Calculated properties

According to r²SCAN, V_Fe (q = 0) in Al4CoFe2 (No. 139) (28-atom cell) (remark: doubtful: the average over energy may be far from the value at the Fermi level itself, and can even change the other way) has a mean density of states in a window of roughly ±0.4 eV centred on EF of 0.673 states/eV per atom.

According to r²SCAN, ordered Ta0.25Nb0.75W (No. 107) has a calculated energy gap of 0.0 eV.